CaMgPd (#62), (0 1 0) face, thickness t = 8.6 Å by r²SCAN (remark: doubtful) => density of states within about 0.2 eV of the Fermi level 0.453 states/eV per atom